Calculated properties

Calculations on a single phosphorus impurity atom in rhombohedral PtB (platinum monoboride) in R-3m, no. 166 with DFT (r2SCAN) yield an enthalpy of solution of P substituting for B of 0.40 eV, a solution energy of P on the B site at saturation of 2.68 eV, a P_B defect relaxation volume ΔV$_{rel}$ of 7.2 Å³ and a binding energy between a vacancy and substitutional phosphorus on the boron site of 0.79 eV.